Computed values

| Compound | Case | Functional | Remark | Base-10 logarithm of the per-site net rate in s⁻¹ at 150 °C, assuming no competing reactions | Base-10 logarithm of the per-site net rate in s⁻¹ at 250 °C, assuming no competing reactions | Base-10 logarithm of the per-site net rate in s⁻¹ at 350 °C, assuming no competing reactions |
|---|---|---|---|---|---|---|
| amorphous HfO2 with 6.7 OH per nm² | reaction O-H* + HfCl4 → O-HfCl3* + HCl at a full inhibitor layer of pinacolborane (bound by HBpin + H* → BC6H12O2* + H2; 3.3 per nm²), less one molecule per cell,, 1.19 nm² cell, gas at 10 Pa | transition-state theory on optB88-vdW//r2SCAN+rVV10 | not checked against measurements; from a constrained structure, not a true saddle; one patch of a glass that a learned potential made; the rate leaves out the wait in a deeper state, so may be far too fast; the top may be a constrained point on the way into the layer; with estimated vibrations | 4.2 | 4.1 | 3.9 |